Within r²SCAN, ordered SnS0.5Te0.5 (P4/mmm, #123) (at the lattice parameters of Ge2STe) is found to have a density of states within about 0.2 eV of the Fermi energy of 0.152 states/eV per atom and a ⟨vF⟩ of 5.379 10⁵ m/s.
WReSe2Te2 (P3m1) was studied in SCAN, where its density of states within about 0.2 eV of the Fermi energy equals 0.536 states/eV per atom.
Within PBE+D3, AsTe (Fm-3m, #225) (+2.4% axial strain in the [111] direction) (remark: doubtful) is found to have a density of states within about 0.2 eV of the Fermi energy of 0.565 states/eV per atom, a ⟨vF⟩ of 14.38 10⁵ m/s and an E_strain of 1.710 meV atom⁻¹.
fluorite-type CoSi2 (Fm-3m) (+4.5% shear strain between [001] and [110]) was studied in optB86b-vdW, where its density of states within about 0.2 eV of the Fermi energy equals 0.354 states/eV per atom, its ⟨vF⟩ equals 7.191 10⁵ m/s, its E_strain equals 7.292 meV atom⁻¹ and its stress in shear equals 3.945 GPa.
As measured, unstrained AlMn3C (perovskite type, Pm-3m) has an ordered moment of 1.25 μB (for Mn). Within GGA-PBE, AlMn3C (Pm-3m, #221) (-1.6% axial strain in the [110] direction) is found to have a density of states within about 0.2 eV of the Fermi energy of 0.758 states/eV per atom, a spin polarisation in the vicinity of the Fermi level of -41.89 %, a maximum spin magnetic moment on a single atom of 1.344 Bohr magnetons, an E_strain of 2.804 meV atom⁻¹ and a stress along the uniaxial loading direction (positive for tension) of -5.113 GPa.
PtBaGe (P-6m2, #187) was studied in WC, where its density of states within about 0.2 eV of the Fermi energy equals 0.851 states/eV per atom.
MgPd (Pm-3m) (on the lattice of MgAg) was studied in r²SCAN+rVV10, where its density of states within about 0.2 eV of the Fermi energy equals 0.421 states/eV per atom.
Within DFT-LDA, Al3CuIrMo3 (P3m1, #156) is found to have a density of states within about 0.2 eV of the Fermi energy of 0.547 states/eV per atom.